Formula, Case, Method, Remark, Result
Σ67 (337)[1-10] symmetric tilt grain boundary in fluorite NiSi2, -, r2SCAN + Landauer transport, this method missed its lab check on pure metals' clean boundaries; a lower structure may exist; may depend on the cell's size, specific resistance 2.60 fΩ m²; mean electron reflection probability 58.9 %; Landauer conductance per area 0.2266 ×10¹⁵ S/m²
Σ41 (443)[1-10] symmetric tilt grain boundary in fcc Ir, -, LAK + Landauer transport, the same calculation in r2SCAN missed its lab check; a lower structure may exist, specific resistance 0.528 fΩ m²; mean electron reflection probability 49.8 %; Landauer conductance per area 0.9436 ×10¹⁵ S/m²
Σ33 (118)[1-10] symmetric tilt grain boundary in bcc Mo, -, r2SCAN + Landauer transport, this method missed its lab check, specific resistance 0.714 fΩ m²; mean electron reflection probability 46.9 %; Landauer conductance per area 0.6571 ×10¹⁵ S/m²
the Σ3 (552)/(112)[1-10] asymmetric tilt grain boundary in fcc Cu, -, PBEsol + Landauer transport, the same calculation in r2SCAN missed its lab check, specific resistance 0.0944 fΩ m²; mean electron reflection probability (incident from the (552) grain) 10.6 %; mean electron reflection probability (incident from the (112) grain) 8.83 %; Landauer conductance per area 1.029 ×10¹⁵ S/m²
CsCl-type IrAl(110)/7.9 C atoms per nm²/CsCl-type IrAl(110) junction, "listed from the bottom up, close-packed rows parallel", LAK + Landauer transport, the same calculation in r2SCAN missed its lab check on sharp joins of pure metals; an idealized interface; a lower structure may exist, specific resistance 7.50 fΩ m²; mean electron reflection probability 67.9 %; Landauer conductance per area 0.09055 ×10¹⁵ S/m²
junction of (111)-oriented fcc copper with (001)-oriented C49-phase HfSi2, "listed from the bottom up, matched at 19:4 surface cells, strained by up to 1.9%, each crystal's close-packed rows turned from the last one's by 1°", PBEsol + Landauer transport, the same calculation in r2SCAN missed its lab check on sharp joins of pure metals; an idealized interface; may not be converged, specific resistance 5.09 fΩ m²; mean electron reflection probability (incident from the lower Cu) 86.8 %; mean electron reflection probability (incident from the upper HfSi2) 64.1 %; Landauer conductance per area 0.1481 ×10¹⁵ S/m²
the asymmetric 39° grain boundary (2 -1 2)/(3 -7 14) in C11b WSi2, -, PBEsol + Landauer transport, "the same calculation in r2SCAN missed its lab check on pure metals' clean boundaries; a lower structure may exist; sensitive to the cell, as the crystal has few channels", specific resistance 12.7 fΩ m²; mean electron reflection probability (incident from the (2 -1 2) grain) 65.5 %; mean electron reflection probability (incident from the (3 -7 14) grain) 68.1 %; Landauer conductance per area 0.05268 ×10¹⁵ S/m²
Σ5 (210)[001] symmetric tilt grain boundary in bcc Ta, -, PBEsol + Landauer transport, the same calculation in r2SCAN missed its lab check; may include another fault beside the boundary; may depend on the cell's size, specific resistance 1.15 fΩ m²; mean electron reflection probability 67.2 %; Landauer conductance per area 0.5864 ×10¹⁵ S/m²
(-6 6 5)/(-7 7 1) asymmetric [110] tilt boundary with a misorientation of 24.7° in CsCl-structured RuAl, -, LAK + Landauer transport, the same calculation in r2SCAN missed its lab check on pure metals' clean boundaries, specific resistance 1.21 fΩ m²; mean electron reflection probability (incident from the (-6 6 5) grain) 62.6 %; mean electron reflection probability (incident from the (-7 7 1) grain) 62.0 %; Landauer conductance per area 0.5167 ×10¹⁵ S/m²
"Mo(110)–Ir(111) contact (bcc Mo, fcc Ir)", "the lowest in energy of 3 small samples, listed from the bottom up, matched at 14:15 surface cells, strained by up to 1.1%, each crystal's close-packed rows turned from the last one's by 11°, with about 50% of the atoms exchanged at random between the two interfacial planes", LAK + Landauer transport, "the same calculation in r2SCAN missed its lab check on sharp joins of pure metals; the mixing is imposed, and needn't be stable", specific resistance 1.24 fΩ m²; mean electron reflection probability (incident from the lower Mo) 54.5 %; mean electron reflection probability (incident from the upper Ir) 72.3 %; Landauer conductance per area 0.5131 ×10¹⁵ S/m²
Σ13(510)[001] symmetric tilt GB in fcc Rh, -, r2SCAN + Landauer transport, this method missed its lab check, specific resistance 0.334 fΩ m²; mean electron reflection probability 44.3 %; Landauer conductance per area 1.326 ×10¹⁵ S/m²
the C11b MoSi2(110) / 2 atomic planes of rock-salt TiN(001) / C11b MoSi2(110) junction, "listed from the bottom up, matched at 6:12:6 surface cells, strained by up to 2.5%, each crystal's close-packed rows turned from the last one's by 3° then 3°", LAK + Landauer transport, "the same calculation in r2SCAN missed its lab check on sharp joins of pure metals; an idealized interface; sensitive to the cell, as the crystal has few channels", specific resistance 9.18 fΩ m²; mean electron reflection probability 48.8 %; Landauer conductance per area 0.05316 ×10¹⁵ S/m²
CsCl-type RuSi(110)/6.7 Cl atoms per nm²/CsCl-type RuSi(110) junction, "listed from the bottom up, close-packed rows parallel", r2SCAN + Landauer transport, this method missed its lab check on sharp joins of pure metals; an idealized interface, specific resistance 7.90 fΩ m²; mean electron reflection probability 77.2 %; Landauer conductance per area 0.09778 ×10¹⁵ S/m²
CsCl-type IrAl(110) / Si-terminated fluorite NiSi2(111) junction, "listed from the bottom up, strained by up to 1.6%, each crystal's close-packed rows turned from the last one's by 9°", LAK + Landauer transport, the same calculation in r2SCAN missed its lab check on sharp joins of pure metals; an idealized interface, specific resistance 7.39 fΩ m²; mean electron reflection probability (incident from the lower IrAl) 65.3 %; mean electron reflection probability (incident from the upper NiSi2) 81.7 %; Landauer conductance per area 0.09939 ×10¹⁵ S/m²
[1-100] symmetric tilt grain boundary with boundary plane (11-22) in hcp Re, -, r2SCAN + Landauer transport, this method missed its lab check, specific resistance 0.853 fΩ m²; mean electron reflection probability 51.1 %; Landauer conductance per area 0.5994 ×10¹⁵ S/m²
Li-rich antiphase boundary on (1 0 1) with displacement vector 1/2[1 -1 0] in L12 Al3Li, -, PBEsol + Landauer transport, the same calculation in r2SCAN missed its lab check on pure metals' clean boundaries, specific resistance 0.413 fΩ m²; mean electron reflection probability 28.1 %; Landauer conductance per area 0.6813 ×10¹⁵ S/m²
Al_Rh at the asymmetric Σ75 (3 -4 0)/(2 -11 10) GB (θ = 52.2°) in CsCl-structured RhAl, "lowest arrangement found, 3.01 antisite atoms per nm²", LAK + Landauer transport, the same calculation in r2SCAN missed its lab check on pure metals' clean boundaries, specific resistance 5.25 fΩ m²; mean electron reflection probability (incident from the (3 -4 0) grain) 68.2 %; mean electron reflection probability (incident from the (2 -11 10) grain) 67.9 %; Landauer conductance per area 0.1295 ×10¹⁵ S/m²
asymmetric 92° grain boundary (1 1 1)/(-1 5 -4) in C49 ZrSi2, -, PBEsol + Landauer transport, the same calculation in r2SCAN missed its lab check on pure metals' clean boundaries; a lower structure may exist, specific resistance 4.58 fΩ m²; mean electron reflection probability (incident from the (1 1 1) grain) 60.1 %; mean electron reflection probability (incident from the (-1 5 -4) grain) 63.6 %; Landauer conductance per area 0.1351 ×10¹⁵ S/m²
bcc W(110) / 3 atomic planes of N-terminated rock-salt TiN(111) / fcc Cu(111) junction, "listed from the bottom up, matched at 10:9:12 surface cells, strained by up to 2.2%, each crystal's close-packed rows turned from the last one's by 0° then 29°", PBEsol + Landauer transport, the same calculation in r2SCAN missed its lab check on sharp joins of pure metals; an idealized interface, specific resistance 6.25 fΩ m²; mean electron reflection probability (incident from the lower W) 84.9 %; mean electron reflection probability (incident from the upper Cu) 87.6 %; Landauer conductance per area 0.1379 ×10¹⁵ S/m²
B20 CoSi(001) / about 10 Å of melt-quenched TaN / B20 CoSi(001) junction, "mean of 3 small samples, listed from the bottom up, close-packed rows parallel", r2SCAN + Landauer transport, "this method missed its lab check on sharp joins of pure metals; a learned potential made the glass; sensitive to the cell, as the crystal has few channels", specific resistance 91.5 fΩ m²
the N-terminated rock-salt TaN(111) / bcc Mo(110) junction, "listed from the bottom up, matched at 5:6 surface cells, strained by up to 0.7%, each crystal's close-packed rows turned from the last one's by 19°", r2SCAN + Landauer transport, this method missed its lab check on sharp joins of pure metals; an idealized interface, specific resistance 1.78 fΩ m²; mean electron reflection probability (incident from the lower TaN) 76.3 %; mean electron reflection probability (incident from the upper Mo) 65.7 %; Landauer conductance per area 0.3997 ×10¹⁵ S/m²
asymmetric 48.6° grain boundary (2 -5 0)/(-14 -1 8) (Σ87) in fluorite CoSi2, -, r2SCAN + Landauer transport, "this method missed its lab check on pure metals' clean boundaries; without spin, though a magnetic state lies lower", specific resistance 2.77 fΩ m²; mean electron reflection probability (incident from the (2 -5 0) grain) 68.6 %; mean electron reflection probability (incident from the (-14 -1 8) grain) 69.2 %; Landauer conductance per area 0.2484 ×10¹⁵ S/m²
[1-210] symmetric tilt grain boundary with boundary plane (30-37) in hcp Ru, -, LAK + Landauer transport, the same calculation in r2SCAN missed its lab check, specific resistance 0.586 fΩ m²; mean electron reflection probability 50.7 %; Landauer conductance per area 0.8653 ×10¹⁵ S/m²
the bcc Mo(110) / Zr-terminated CrB-type ZrSi(010) junction, "listed from the bottom up, matched at 12:6 surface cells, strained by up to 1.7%, close-packed rows parallel", r2SCAN + Landauer transport, this method missed its lab check on sharp joins of pure metals; an idealized interface, specific resistance 4.11 fΩ m²; mean electron reflection probability (incident from the lower Mo) 86.0 %; mean electron reflection probability (incident from the upper ZrSi) 45.2 %; Landauer conductance per area 0.1597 ×10¹⁵ S/m²